Computed values

Task: estimate the optB88-vdW result for AuCuSn2 (space group P-3m1) ([0001] axis strained uniaxially by +3%).
Answer: electronic DOS in a window of about ±0.2 eV centered on the Fermi energy 0.352 states/eV per atom, mean magnitude of the group velocity on the Fermi surface 10.88 10⁵ m/s and uniaxial stress σ (positive in tension) 2.609 GPa

Q: What does PBEsol give for InAlN2 (space group P3m1) (-0.8% biaxial strain in the (0001) plane)?
A: The perpendicular strain ε⊥ along the (0001) normal is 0.456 %.

Task: estimate the MACE-MPA-0 (machine-learned potential) result for MgSnSb2 (space group Ima2) (remark: without LO-TO splitting).
Answer: highest Γ-point phonon frequency 217 1/cm

Task: estimate the EAM (force field) result for titanium aluminide (TiAl) (space group P-6m2) (under biaxial strain of -3% in the (0001) plane).
Answer: volume 16.8 Å³/atom